First-principles data

- amorphous InGaZnO4 (cooled at 270 K/ps), O atom (bonded to 1 In and 2 Ga; to 1 In, 1 Ga and 1 Zn without the defect; 2.31 Å from the defect) at an O vacancy holding one H (charge -1; as H on metal; the missing O was bonded to 2 In and 2 Ga; nearest metals Ga at 2.1 Å, In at 2.4 Å, Ga at 2.4 Å, In at 2.8 Å and In at 3.2 Å): DFT-r2SCAN (remark: not checked against measurements; a learned potential made the glass; it may ionize in a larger cell; metals trap two of the electrons, and in HSE06 such forms are almost never as stable as charge +1; includes a lasting rearrangement of the glass; without the cell's charged background, about 0.2 eV higher per unit of positive charge; with the core hole its sign may differ) O 1s binding energy shift without final-state effects, relative to the O average in the defect-free film -0.11 eV, initial-state chemical shift of the O 1s XPS binding energy from the same atom's defect-free value 0.23 eV
- amorphous ternary oxide containing indium and zinc in a mole ratio of 1 to 3, O atom (bonded to 2 In and 2 Zn; to 3 In and 2 Zn without the defect; 3.99 Å from the defect) at an O vacancy (charge +2; the missing O was bonded to 1 In and 3 Zn; nearest metals Zn at 2.1 Å, In at 2.2 Å, Zn at 2.3 Å, Zn at 2.4 Å and In at 3.4 Å): DFT-r2SCAN (remark: not checked against measurements; a learned potential made the glass; includes a lasting rearrangement of the glass; without the cell's charged background, about 0.2 eV higher per unit of positive charge; with the core hole its sign may differ) O 1s binding energy shift without final-state effects, relative to the O average in the defect-free film -0.12 eV, initial-state chemical shift of the O 1s XPS binding energy from the same atom's defect-free value -0.27 eV
- amorphous phase of In-Ga-Zn-O with 3:1:1 cation stoichiometry, O atom (bonded to 3 In and 1 Ga; 2.93 Å from the defect) at an O vacancy (charge 0; the missing O was bonded to 2 In and 1 Ga; nearest metals Ga at 1.6 Å, In at 1.9 Å, In at 2.6 Å, In at 3.5 Å and In at 3.7 Å): DFT-r2SCAN (remark: not checked against measurements; a learned potential made the glass; it may ionize in a larger cell; with the core hole its sign may differ) O 1s binding energy shift without final-state effects, relative to the O average in the defect-free film -0.17 eV, initial-state chemical shift of the O 1s XPS binding energy from the same atom's defect-free value -0.05 eV